Calculated properties

Formula & Space group & Method & E_form [eV per atom] \\
\hline
Cs2Zr9Ru12Al5As2 & P-4m2 & r²SCAN & -0.72 \\
Cr₇C₅ & Cmcm & r²SCAN & 0.05 \\
Rb2S2 & P-62m & r2SCAN+rVV10 & -1.10 \\
Cu₂Ti₆O₁₃ & C2/m & r2SCAN+U & -2.87 \\